Calculated properties

Formula	Symmetry	Theory	Result
TiRh4Ga3	P4/mmm	DFT-r2SCAN	unscreened plasma energy of free electrons 3.85 eV; least unscreened plasma energy over polarisations 2.94 eV; lowest plasmon 18.91 eV; sunlight absorbed by an opaque piece 49 %; daylight through a 10 nm film 18 %; width of hyperbolic range 0.00 eV
Ba<sub>3</sub>Pt<sub>8</sub>Zn intermetallic	R3m	DFT-r2SCAN	unscreened plasma energy of free electrons 3.56 eV; least unscreened plasma energy over polarisations 3.48 eV; lowest plasmon 11.68 eV; sunlight absorbed by an opaque piece 46 %; daylight through a 10 nm film 22 %; width of hyperbolic range 0.00 eV
Sc<sub>5</sub>IrAu<sub>2</sub> intermetallic	Pbam	DFT-r2SCAN	unscreened plasma energy of free electrons 2.26 eV; least unscreened plasma energy over polarisations 1.53 eV; lowest plasmon 12.59 eV; sunlight absorbed by an opaque piece 48 %; daylight through a 10 nm film 31 %; width of hyperbolic range 0.00 eV
LaNiSi<sub>2</sub> (lanthanum nickel silicide)	Cmmm	DFT-r2SCAN	unscreened plasma energy of free electrons 3.89 eV; least unscreened plasma energy over polarisations 2.41 eV; lowest plasmon 15.01 eV; sunlight absorbed by an opaque piece 46 %; daylight through a 10 nm film 26 %; width of hyperbolic range 0.00 eV
Y<sub>3</sub>Ga<sub>2</sub>Al<sub>7</sub> intermetallic	Cmmm	DFT-r2SCAN	unscreened plasma energy of free electrons 3.73 eV; least unscreened plasma energy over polarisations 2.98 eV; lowest plasmon 14.50 eV; plasmonic quality −ε1/ε2 at 633 nm 0.05; sunlight absorbed by an opaque piece 38 %; daylight through a 10 nm film 18 %
NbPtAuZn	P4mm	DFT-r2SCAN	unscreened plasma energy of free electrons 5.64 eV; least unscreened plasma energy over polarisations 4.42 eV; lowest plasmon 12.25 eV; plasmonic quality −ε1/ε2 at 633 nm 0.38; sunlight absorbed by an opaque piece 36 %; daylight through a 10 nm film 28 %
CaAg<sub>3</sub>In<sub>3</sub> intermetallic	Pmmn	DFT-r2SCAN	unscreened plasma energy of free electrons 4.74 eV; least unscreened plasma energy over polarisations 4.15 eV; lowest plasmon 10.21 eV; plasmonic quality −ε1/ε2 at 633 nm 0.88; sunlight absorbed by an opaque piece 27 %; daylight through a 10 nm film 24 %
ZrSbSe<sub>4</sub>	C2/m	r2SCAN+rVV10	unscreened plasma energy of free electrons 2.68 eV; least unscreened plasma energy over polarisations 1.04 eV; lowest plasmon 8.52 eV; interband onset 0.46 eV; sunlight absorbed by an opaque piece 67 %; daylight through a 10 nm film 56 %
SrRh3Si7	R-3c	DFT-r2SCAN	unscreened plasma energy of free electrons 2.49 eV; least unscreened plasma energy over polarisations 2.26 eV; lowest plasmon 17.81 eV; sunlight absorbed by an opaque piece 52 %; daylight through a 10 nm film 25 %; width of hyperbolic range 0.00 eV
Ti<sub>2</sub>ON	P4/mmm	DFT-r2SCAN	unscreened plasma energy of free electrons 6.61 eV; lowest plasmon 3.75 eV; width of clear window above plasmon 0.00 eV; plasmonic quality −ε1/ε2 at 633 nm 3.6; sunlight absorbed by an opaque piece 15 %; daylight through a 10 nm film 51 %
La<sub>2</sub>Ir<sub>5</sub>Si<sub>4</sub> (lanthanum iridium silicide)	Fmmm	DFT-r2SCAN	unscreened plasma energy of free electrons 4.13 eV; least unscreened plasma energy over polarisations 2.54 eV; lowest plasmon 16.55 eV; sunlight absorbed by an opaque piece 47 %; daylight through a 10 nm film 33 %; width of hyperbolic range 0.44 eV
Ca<sub>2</sub>Cu<sub>2</sub>Sn<sub>3</sub> intermetallic	C2/m	DFT-r2SCAN	unscreened plasma energy of free electrons 4.83 eV; least unscreened plasma energy over polarisations 4.13 eV; lowest plasmon 12.66 eV; plasmonic quality −ε1/ε2 at 633 nm 0.46; sunlight absorbed by an opaque piece 37 %; daylight through a 10 nm film 28 %